LAK gives WMoS3Se (space group P3m1, no. 156) (+2.4% (0001) biaxial strain) a mean electron effective mass of 0.40 m_e.

DFT-PBEsol gives MgZnSc4O8 (space group F-43m, no. 216) ([001] axis strained uniaxially by +2.4%) a mean electron effective mass of 0.55 m_e.

DFT-r2SCAN gives BiSbSe2Te (space group R3m) a mean electron effective mass of 0.14 m_e.

DFT-PBE gives eitelite Na2MgC2O6 (2.5 GPa) (remark: doubtful) a mean electron effective mass of 1.21 m_e.

rSCAN predicts that YIn2N3 (space group P-3m1) has a mean electron effective mass of 0.15 m_e.

DFT-r2SCAN gives SiGe5N8 (space group Cc, no. 9) a mean electron effective mass of 0.30 m_e.

DFT-PBE predicts that ZnCdTe2 (space group P3m1, no. 156) has a mean electron effective mass of 0.06 m_e.

PBEsol+D3 gives Ga3AlN4 (space group Pm, no. 6) (20 GPa) a mean electron effective mass of 0.25 m_e.

DFT (LDA) predicts that MgCdZnO3 (space group P3m1, no. 156) has a mean electron effective mass of 0.20 m_e.

DFT-PBEsol gives LaSb5O12 (space group R-3m, no. 166) a mean electron effective mass of 1.29 m_e.

DFT-PBE gives rock-salt CaSe (space group Fm-3m) (+1.5% uniaxial strain along [110], other dimensions held) (remark: doubtful) a mean electron effective mass of 0.41 m_e.

DFT-PBEsol predicts that Na3BaLuSe4 (space group P-43m, no. 215) ([001] axis strained uniaxially by +1.5%) has a mean electron effective mass of 0.31 m_e.

DFT-PBE predicts that BaCl2 (space group Pnma) (on the lattice of BaBr2) has a mean electron effective mass of 0.39 m_e.

DFT-PBE gives Ge2SiN4 (space group I-42d, no. 122) a mean electron effective mass of 0.29 m_e.

DFT-PBEsol gives Zr3Ge3N8 (space group C2, no. 5) (+1% (100) biaxial strain) a mean electron effective mass of 0.60 m_e.

WC predicts that MgZn3Se4 (space group P3m1, no. 156) has a mean electron effective mass of 0.11 m_e.